Calculated properties

NbCrN (space group No. 129), (1 0 0) surface, thickness t = 4.5 Å / LDA (remark: doubtful: it includes the strain energy of another functional's geometry) / specific surface energy: 3.48 J m⁻²
PdTa₂S₂Se₄ (space group No. 12), two-dimensional (2D) nanosheet, thickness 1 layer / vdW-DF-C09 / density of states within about 0.2 eV of the Fermi energy: 0.155 states/eV per atom
PtAl, film, in (110) orientation,, thickness ~13 Å, Mn replacing the outermost Al atoms / PBE / work function Φ: 4.73 eV
HAlSO, two-dimensional (2D) nanosheet / PBEsol / average in-plane Young's modulus Y2D: 147.7 N/m
ZrTi4N5 (space group C2/m), (100) surface, 8.8 Å film / PET-MAD-S 1.6 (machine-learned potential) / specific surface energy: 2.79 J m⁻²
ordered W₀.₅Mo₀.₅N (space group No. 156) / PBE / density of states within about 0.2 eV of the Fermi energy: 0.636 states/eV per atom / average vF: 3.714 10⁵ m/s
TiGeSi (space group No. 22) / r²SCAN+rVV10+SOC / theoretical band gap: 0.00 eV
BAlSb2 (space group R3m), neutral Cu interstitial, 28-atom cell, from the pure elements / PBE / ΔEf: 1.29 eV
Bi₄TeS₃Se₂ (space group No. 10) / optB88-vdW / ΔH_mix relative to Bi₂Te₂Se (P2/m) and Bi₂S₂Se (P2/m): 49.22 meV per atom
FeCoPd (space group I4mm), (100) surface, 7.0 Å film / PBE / mean nearest-neighbour (NN) spacing: 2.419 Å / slab thickness between the outermost nuclei: 5.714 Å / shortest interatomic distance d_min: 2.279 Å
ZrGeO₄ (space group No. 65), (0 1 0) surface, thickness t = 13.4 Å / PBE / VBM depth below vacuum: 7.43 eV
ZrO₂ (space group No. 137), (1 0 0) surface, thickness t = 5.4 Å / PBEsol / electron affinity: 2.16 eV [experiment: ZrO2 (phase not stated): electron affinity 2.4 eV]
BaPd₂SbBi (space group No. 25) / PBE / wavenumber of the lowest-lying optical phonon at the Brillouin zone centre (negative if imaginary): -29.06 cm^-1
TaSiC₂ (space group No. 156) / SevenNet-l3i5 (machine-learned potential) / enthalpy of formation: -0.01 eV per atom
Ti₃VO₈ (space group No. 12), neutral oxygen vacancy defect (Va_O) (site 1 of 3), 36 atoms per supercell / PBEsol / average outward displacement of the defect's nearest neighbors: 0.231 Å / displacement d_max of the most displaced host atom: 0.292 Å
GeBiSbSe₄ (space group No. 160), two-dimensional (2D) nanosheet, thickness 1 layer / r²SCAN+rVV10 (remark: doubtful) / electron affinity: 5.65 eV
rutile HfO2 (space group P42/mnm), (100) surface, 4.8 Å film / LDA (remark: doubtful: it includes the strain energy of another functional's geometry) / specific surface energy: 1.56 J m⁻²
ordered Ge₀.₅Si₀.₅O₂ (space group No. 20), (1 1 0) surface, thickness t = 5.0 Å / PBE / VBM depth below vacuum: 8.43 eV
ordered Cd₀.₅Zn₀.₅O (space group No. 25), neutral oxygen interstitial (Oᵢ), +1% biaxial epitaxial strain on (100) (ordered-phase indexing), 32-atom simulation cell / HSE06+D3(BJ)-ATM / theoretical widest gap in the density of states around EF: 1.609 eV / theoretical energy gap between occupied and unoccupied states: 1.609 eV
MgO, film, in (110) orientation,, thickness ~7 Å, Zn replacing the outermost Mg atoms / HSE06@PBE / theoretical band gap: 2.65 eV
TaWMo₂Si₈ (space group No. 47), neutral oxygen interstitial (Oᵢ), 24 atoms per supercell / r²SCAN / displacement d_max of the most displaced host atom: 0.162 Å
bcc V, (1 1 0) surface, thickness t = 4.2 Å / vdW-DF-C09 / work function Φ: 4.29 eV [experiment: V (Im-3m): work function 4.12 eV (thermionic)]
ordered Hf₀.₅Zr₀.₅N (space group No. 123) / PBE / volumetric mass density: 10.34 g/cm^3 / mean nearest-neighbour (NN) spacing: 2.286 Å / mean separation ⟨d⟩ between hafnium and its 6 closest neighbors: 2.286 Å / mean separation ⟨d⟩ between zirconium and its 6 closest neighbors: 2.286 Å
rutile-type SiO₂, (0 0 1) surface, thickness t = 6.7 Å / PW91 / electron affinity: 4.73 eV [experiment: SiO2 (phase not stated): electron affinity 0.9 eV]
WMoSe4 (space group C2/m) / optB88-vdW (remark: doubtful: it includes the strain energy of another functional's geometry) / enthalpy of formation: -0.60 eV per atom
InGaAlAs3 (space group P3m1), (11-20) surface, 6.2 Å film / PBEsol+D3 / theoretical lowest direct bandgap: 0.653 eV
ordered Ge₀.₂₅Si₀.₇₅ (space group No. 31), (1 0 0) surface, 3.9 Å film with H-terminated surfaces / HSE06@PBE / electron affinity: 2.61 eV
KBa₄Sb₃O (space group No. 140) / r²SCAN / theoretical widest gap in the density of states around EF: 1.323 eV / theoretical energy gap between occupied and unoccupied states: 1.323 eV
FePtNi (space group No. 44) / PBE / cell length a: 2.678 Å / lattice parameter b: 3.621 Å / cell length c: 8.023 Å / volumetric mass density: 13.22 g/cm^3 / mean nearest-neighbour (NN) spacing: 2.596 Å / shortest interatomic distance d_min: 2.578 Å
pyrite FeS2 (space group Pa-3), Co substituting for Fe, 1 in 8 / PBE / substitution energy: 0.53 eV
Sr2Hf2Pb2Bi (space group Cc) / PET-OMAD-S (machine-learned potential) / enthalpy of formation: -0.28 eV per atom
AgGaNBr (space group No. 160), (112̄0) surface, thickness t = 10.0 Å / HSE06 / VBM depth below vacuum: 6.95 eV